First-principles data

Within r²SCAN, Au5Cu2Ni (space group #55) is found to have a B_0 of 162 GPa.

Within r²SCAN, In2Pb2SrO8 (space group #11) is found to have a B_0 of 107 GPa.

Rh2HoP2 (space group #139) was studied in r²SCAN, where its B_0 equals 184 GPa.

sainfeldite (Ca5(HAsO4)2(AsO4)2·4H2O) was studied in r²SCAN, where its B_0 equals 58 GPa.

Ta2WCu (space group P4/nmm) was studied in r²SCAN, where its B_0 equals 222 GPa.

Within r2SCAN+rVV10, RuSi (space group #129) is found to have a B_0 of 224 GPa.

Within r2SCAN+rVV10, AlHgCuTe3 (space group #20) is found to have a B_0 of 53 GPa.

Within r²SCAN, ThPd8 (space group I4/mmm) is found to have a B_0 of 162 GPa.

Within r2SCAN+rVV10, HgRbI3 (space group #14) is found to have a B_0 of 12 GPa.

CuGa2O4H (space group #1) was studied in r2SCAN+D4, where its B_0 equals 58 GPa.

NbKO2 (space group #189) was studied in r²SCAN, where its B_0 equals 123 GPa.

Ga5Ni8Fe2Nb (space group #123) was studied in r²SCAN, where its B_0 equals 184 GPa.

Within r²SCAN, Hf4Au3Na2K3O12 (space group #12) is found to have a B_0 of 92 GPa.

Within r²SCAN, Ni2Ba3O6 (space group #139) is found to have a B_0 of 104 GPa.

Ca3Li4Si2N6 (space group #2) was studied in r²SCAN, where its B_0 equals 99 GPa.

Sn2RuSc3La2 (space group #123) was studied in r²SCAN, where its B_0 equals 70 GPa.

Al2Ni3Si (space group #123) was studied in r²SCAN, where its B_0 equals 188 GPa.

Within r²SCAN, Ti2Sr2Sb2OF2 (space group #139) is found to have a B_0 of 72 GPa.

Zr10Lu12GeSiO42 (space group #8) was studied in r²SCAN, where its B_0 equals 113 GPa.

CsPd2GeAs (space group P21/m) was studied in r²SCAN, where its B_0 equals 35 GPa.

Within r²SCAN, Mo7NbGe4Si12 (space group #123) is found to have a B_0 of 203 GPa.

In23MnAs8Se23Br (space group #8) was studied in r2SCAN+rVV10, where its B_0 equals 33 GPa.

Within r2SCAN+rVV10, Ir6Ru4Sb11Te9 (space group #1) is found to have a B_0 of 128 GPa.

La2WN4 (space group Aea2) was studied in r²SCAN, where its B_0 equals 164 GPa.

Within r²SCAN, Hf2Sc2Li2N5 (space group #164) is found to have a B_0 of 182 GPa.

Within r²SCAN, Zr2NiN2Se2 (space group #166) is found to have a B_0 of 136 GPa.

Ni12Si3As (space group #229) was studied in r²SCAN, where its B_0 equals 231 GPa.

Within r²SCAN, IrNiCo2 (space group #63) is found to have a B_0 of 250 GPa.

TiHfCa2O6 (space group #14) was studied in r2SCAN+U, where its B_0 equals 179 GPa.

SnPbV2Ti7C8 (space group #156) was studied in r²SCAN, where its B_0 equals 145 GPa.

WTaLiO6 (space group #146) was studied in r²SCAN, where its B_0 equals 101 GPa.

Within r²SCAN, Ta9S5 (space group #129) is found to have a B_0 of 72 GPa.